DFT results

B19 TiAu in Pmma, -3% biaxial strain in the (100) plane, other dimensions held; AM05+SOC; net magnetic moment: 0.22 μB per atom
Rb2CrF5 in P4/mmm, +1.5% biaxial strain in the (001) plane; r2SCAN meta-GGA; net magnetic moment: 0.00 μB per atom
CdI2-type I2V, -1.5% [1-100] uniaxial strain; DFT-LDA; net magnetic moment: 1.00 μB per atom
RhCo5 intermetallic in P4/mmm, no. 123, constrained to the RhCu5 lattice; r2SCAN meta-GGA; net magnetic moment: 1.74 μB per atom
GdSc4 intermetallic in I4/mmm, no. 139; PBEsol+U (remark: not the ground state); net magnetic moment: 1.49 μB per atom
Fe2Co2Al in R-3m; r2SCAN+rVV10; net magnetic moment: 1.69 μB per atom
ScAuCo4 intermetallic in F-43m, no. 216; DFT-LDA; net magnetic moment: 0.91 μB per atom
BaCoCu2O4 in P4/mmm; optB86b-vdW; net magnetic moment: 0.22 μB per atom